Calculated properties

BaAs2 (Pc); r2SCAN+rVV10; K_0: 38 GPa
Co3Pb5Ge (C2/m); DFT-r2SCAN; cell volume per atom: 22.7 Å^3/atom
Y2CuGeBi (P63/mmc, hexagonal); DFT-r2SCAN; ρ_calc: 7.29 g/cm^3; energy relative to the most stable decomposition products: 25 meV atom⁻¹; atomisation energy per atom: 4.55 eV/atom; density of states at the Fermi level: 0.21 per eV per atom
Ca7SnGe16O40 (Cm, monoclinic); r2SCANh; formation energy: -2.20 eV/atom